DFT results

Within r²SCAN, interstitial cobalt (Co_i) diffusion in ferroelectric orthorhombic HfO2 (path: the lowest for long-range travel along one line, charge 0) (remark: the supercell may bias an open shell's anisotropy; not checked against measurements) is found to have a rate of change of the diffusion barrier with equibiaxial tensile strain in the (001) plane of -116 meV/% and a strain derivative of the migration barrier for uniaxial stress along [100] (tensile strain positive) of -58 meV/%.